Computed values

Task: estimate the r2SCAN result for PrCo3P2 [Pmmn, #59].
Answer: formation energy -0.77 eV atom⁻¹

Task: estimate the r²SCAN+U result for Sr2NiF7 [P21/c, #14].
Answer: formation energy -3.32 eV atom⁻¹

Q: What does r2SCAN give for GaAlSn [P21/m]?
A: The formation energy is 0.16 eV atom⁻¹.

Task: estimate the r²SCAN+rVV10 result for Ta2PtS7 [C2/m].
Answer: formation energy -0.86 eV atom⁻¹

Q: What does r2SCAN give for LaTaON2 [P1]?
A: The formation energy is -2.25 eV atom⁻¹.

Q: What does r2SCAN give for Rb2SrCaF6 [P21/c]?
A: The formation energy is -3.68 eV atom⁻¹.

Q: What does r²SCAN+rVV10 give for Ba2CaLaSe4 [P2/m]?
A: The formation energy is -2.31 eV atom⁻¹.

Task: estimate the r2SCAN result for Ca2Os2O7 [Fd-3m].
Answer: formation energy -2.01 eV atom⁻¹

Task: estimate the r²SCAN+rVV10 result for Rb4Y3ScS8 [R-3m, #166].
Answer: formation energy -2.13 eV atom⁻¹

Q: What does r2SCAN give for LaPuH5 [Cc, #9]?
A: The formation energy is -0.66 eV atom⁻¹.

Task: estimate the r²SCAN+rVV10 result for Li3PaTe4 [P2/c].
Answer: formation energy -1.07 eV atom⁻¹

Task: estimate the r2SCAN result for ZrAgInSn [Pmmm, #47].
Answer: formation energy -0.28 eV atom⁻¹

Q: What does r2SCAN give for Mg2Rh5Si2As [P4/mbm, #127]?
A: The formation energy is -0.71 eV atom⁻¹.

Q: What does r²SCAN+rVV10 give for Li3(SO3)(OH) [P21/m]?
A: The formation energy is -1.85 eV atom⁻¹.

Q: What does r2SCAN give for La2Mn2Ge2N [C2/m, #12]?
A: The formation energy is -0.91 eV atom⁻¹.

Task: estimate the r2SCAN result for CaMg4In2 [P42/mnm, #136].
Answer: formation energy -0.23 eV atom⁻¹